Computed values

crystal & case & functional & remark & result \\
\hline
interfacial nitrogen interstitial in coincidence-matched CoSi$_{2}$(111)/Ru(0001) with the CoSi$_{2}$ slab terminated by Si & one impurity atom per 0.86 nm², near-coincidence match of 7:13 surface cells, in-plane rotation 5.2°, misfit accommodated by straining the ruthenium 2% and 2% & r2SCAN & not checked against measurements; an idealized interface, with no sites tried inside the Ru; the conductor would break within itself first & ΔE$_{FS}$ of an interstitial solute, bulk CoSi$_{2}$ site to CoSi$_{2}$ fracture surface (negative if bound) -1.22 eV \\
CoSi$_{2}$(111)/3C-SiC(111) coincidence interface (Si/Si termination) containing interstitial N & 1 solute per 1.10 nm², 9:13 surface unit cell match, twist angle 13.9°, SiC strain 1.5% and 1.5% & r2SCAN & not checked against measurements; an idealized interface, with no sites tried inside the SiC; includes a transfer of charge that parted faces wouldn't have & fracture-surface segregation energy of an interstitial solute relative to bulk CoSi$_{2}$, solute on the SiC side (negative if bound) -2.68 eV \\